First-principles data

TiFe$_{2}$Be (space group Fm-3m) by r²SCAN → largest atomic moment 1.54 μB, magnetisation 0.52 T, size of the spin polarisation at Fermi level 81 %